{"compound": "F2 O1 Tl4", "space_group": "C2/m", "method": "r²SCAN+rVV10", "frequency of the lowest Γ-point optical mode [1/cm]": 29, "ω_max(Γ) with LO–TO splitting [1/cm]": 389, "average frequency ω_avg of the polar lattice vibrations [1/cm]": 44}
{"compound": "LiAgAs2Te4", "space_group": "C2/m", "method": "r²SCAN+rVV10", "frequency of the lowest Γ-point optical mode [1/cm]": 34, "ω_max(Γ) with LO–TO splitting [1/cm]": 292}
{"compound": "Tl3SbS3", "space_group": "R3m", "method": "r²SCAN+rVV10", "frequency of the lowest Γ-point optical mode [1/cm]": 21, "ω_max(Γ) with LO–TO splitting [1/cm]": 316}
{"compound": "KPb2Br5", "space_group": "I4/mcm", "method": "r²SCAN+rVV10", "frequency of the lowest Γ-point optical mode [1/cm]": 33, "ω_max(Γ) with LO–TO splitting [1/cm]": 155, "average frequency ω_avg of the polar lattice vibrations [1/cm]": 45}